Calculated properties

| formula | space group | case | functional | remark | result |
|---|---|---|---|---|---|
| the aqueous conversion of [Bi(C2H6NO)(C2H8NO)(H2O)4]³⁺ (distorted pentagonal bipyramidal, singlet, ligand bound by 1 alcohol O, 1 alcohol OH and 1 amine N, protonated at amine N and coordinated alcohol O) to [Bi(C2H7NO)2(H2O)5]³⁺ (pentagonal bipyramidal, singlet, ligand bound by 1 alcohol O and 1 amine N, protonated at alcohol O and amine N) | - | balanced by liquid water; ligand, in any protonation state: ethanolamine | ωB97M-V/SMD//B3LYP-D4 with no outer waters | not checked against measurements | standard ΔG at 25 °C 27.3 kJ/mol |
| an O vacancy in amorphous In-W oxide (In:W = 5:1) | - | mean over sites, Fermi level at the conduction band minimum, against ½O2 | r²SCAN | a learned potential made the glass; not checked against measurements; single trapped electrons weren't searched, and may be lower in hybrids | defect formation energy E^f[X^q] for q = +2 3.21 eV |
| zinc-blende InP | F-43m | Ga on P's site, charge +4, atom: P with 4 In at 2.55 to 2.72 Å and 1 Ga at 2.70 Å, 2.7 Å from the defect | r2SCAN ΔSCF | such values missed their lab check, which had only other elements; one k-point can split like atoms by about 0.3 eV | ΔE$_{B}$(P 2p) relative to the perfect crystal 1.18 eV; initial-state P 2p binding-energy shift with respect to the pristine crystal 1.29 eV; final-state relaxation contribution to the P 2p BE shift from the perfect-lattice value -0.11 eV |
| zinc-blende ZnSe | F-43m | Ti on Zn's site, net spin 1 μB at charge +1 and 2 μB at charge 0 | HSE06 + one-dimensional multiphonon theory | other routes probably dominate; depends on where the coupling is taken; such values missed their lab check badly, and real capture can be far faster | electron capture cross-section σ$_{n}$ at room temperature via direct multiphonon emission, defect charge q = +1 before capture 2.2e-21 cm²; electron capture cross-section σ$_{n}$ at 150 K via direct multiphonon emission, defect charge q = +1 before capture 1.6e-23 cm²; electron capture cross-section σ$_{n}$ at 450 K via direct multiphonon emission, defect charge q = +1 before capture 4.4e-20 cm²; electron capture coefficient C$_{n}$ at room temperature by direct multiphonon capture, initial charge state +1 7e-14 cm³/s; E$_{σ}$ for electron capture near 300 K, initial charge state q = +1 0.20 eV |
| gaseous 1,3,5-C6H3F3 | - | name: 1,3,5-trifluorobenzene | binary-encounter-Bethe (BEB) theory on G0W0 levels//ωB97X-D3(BJ) | not checked against measurements | total electron-impact ionization cross section Q$_{ion}$(70 eV) 14.4 Å²; total electron-impact ionization cross section Q$_{ion}$(100 eV) 14.7 Å²; total electron-impact ionization cross section Q$_{ion}$(200 eV) 12.6 Å²; total electron-impact ionization cross section Q$_{ion}$(500 eV) 7.86 Å²; total electron-impact ionization cross section Q$_{ion}$(1000 eV) 4.89 Å² |
| hydroxylated monoclinic HfO2(-111), with 2.3 terminal OH and 2.3 bridging OH per nm² | - | band of the O-H stretch of OH bonded to Hf and Ru (one mode per cell) at the reacting site after the step O-H* + Ru(EtCp)(dmpd) → O-Ru(EtCp)* + Hdmpd (dmpd = 2,4-dimethylpentadienyl), 1.3 nm² cell | GGA-PBEsol | not checked against measurements; the product may have lower forms | out-of-plane IR intensity per cell 2.1 km/mol |
| a single Cr adatom at a B step (with a triangular microfacet) of Ag(111) | - | - | transition-state theory on RPBE with r2SCAN+rVV10's prefactor | the same calculation in r2SCAN+rVV10 missed its lab check on barriers | ledge-diffusion hop rate per path along the step bottom at 25 °C 3.4e+08 s⁻¹; ledge-diffusion hop rate per path along the step bottom at 100 °C 1.9e+09 s⁻¹; ledge-diffusion hop rate per path along the step bottom at 250 °C 1.4e+10 s⁻¹; ledge-diffusion hop rate per path along the step bottom at 400 °C 4.2e+10 s⁻¹ |
| amorphous In-Zn oxide (In:Zn = 1:2) | - | In atom (with a share of the trapped electrons; neighbours O at 2.19, 2.20, 2.21, 2.26 and 2.28 Å; nearest metal Zn at 2.82 Å; 6.67 Å from the defect) at interstitial H (charge -1; as a hydroxyl; nearest metals Zn at 2.7 Å, In at 2.7 Å, Zn at 2.8 Å, Zn at 3.1 Å and Zn at 3.1 Å) | LAK ΔSCF on r2SCAN geometries | not checked against measurements; a learned potential made the glass; it may ionize in a larger cell; metals trap two of the electrons, and in HSE06 such forms are almost never as stable as charge +1; includes a lasting rearrangement of the glass; without the cell's charged background, about 0.2 eV higher per unit of positive charge | XPS chemical shift ΔE$_{b}$ of the In 3d level relative to its mean in the defect-free film -0.41 eV |
| In-Ga-O in the amorphous phase (In:Ga at. ratio 1:2) | - | In atom (neighbours O at 2.15, 2.24, 2.25, 2.26 and 2.33 Å; H at 1.77 Å; nearest metal Ga at 3.29 Å; 1.77 Å from the defect) at interstitial H (charge -1; as H on metal; nearest metals In at 1.8 Å, Ga at 2.3 Å, Ga at 2.5 Å, In at 3.0 Å and In at 3.1 Å) | HSE06 ΔSCF on r2SCAN geometries | not checked against measurements; a learned potential made the glass; usually not the lowest form at this charge; without the cell's charged background, about 0.2 eV higher per unit of positive charge | XPS chemical shift ΔE$_{b}$ of the In 3d level relative to its mean in the defect-free film -0.21 eV |
| wurtzite GaN | - | defect pair of N-site P and Ga-site Ca, total magnetic moment 0 μB for q = +1 and 1 μB for q = 0, metastable configuration at q = 0 | HSE06 + one-dimensional multiphonon theory | a lower electronic state was found; the carrier changes its orbital on the way; one vibration describes it poorly; such values missed their lab check badly, and real capture can be far faster | hole trapping cross-section at room temperature, direct multiphonon mechanism, trap charge 0 before capture 3.9e-17 cm²; hole trapping cross-section at 150 K, direct multiphonon mechanism, trap charge 0 before capture 1e-19 cm²; hole trapping cross-section at 450 K, direct multiphonon mechanism, trap charge 0 before capture 3.1e-16 cm²; hole capture coefficient C$_{p}$ at room temperature by direct multiphonon capture, initial charge state 0 4e-10 cm³/s; local Arrhenius activation energy of the cross-section for capturing a hole at charge 0, near 300 K 0.16 eV |
| OH adsorbed on Mo(110) precovered with 1.1 PhMe per nm² | - | 1.75 nm² of surface per periodic cell | optB88-vdW//rev-vdW-DF2 | the same calculation in rev-vdW-DF2 missed its lab check on clean surfaces | E$_{form}$ using H$_{2}$O gas and H$_{2}$ gas as references -1.40 eV |
| O vacancy near the interface of Al$_{2}$O$_{3}$/SiO$_{2}$ on the Si(001) substrate | - | amorphous SiO$_{2}$ at its second interface with Al$_{2}$O$_{3}$ (interface 3), 2.2 Å into the SiO$_{2}$, site with 1 bonds to Al and 1 to Si | HSE06 | one site in one model; one charge is only metastable; this method missed its lab check; includes rebonding | mass-weighted structural difference between the equilibrium geometries in charge states +2 and 0 13.7 amu^½ Å |